crystal, system, theory, H-H distance (forming bond) [Å], H-H Mayer bond order (forming bond)
transition state of the gas-phase protolysis MoH2Cp2 + HBr → MoHCp2Br + H2, singlet pathway, ωB97X-D3(BJ), 0.78, 0.79